crystal	symmetry	system	theory	density of states within about 0.4 eV of the Fermi level [states/eV per atom]
Sn3Ge8C	Pm	neutral Sn vacancy (next to 2 Ge and 2 Sn), 24-atom cell	LDA	0.256